Calculated properties

Formula & Space group & Functional & Optical transition energy (median) [eV] \\
\hline
LiAgBa₂Te₂F₂ & P4̄m2 & r2SCAN meta-GGA & 5.327 \\